Simulation summary

Task: estimate the r2SCAN+D3(BJ) result for trigonal Pt2SSe5Zr in P3m1.
Answer: formation enthalpy -0.82 eV/atom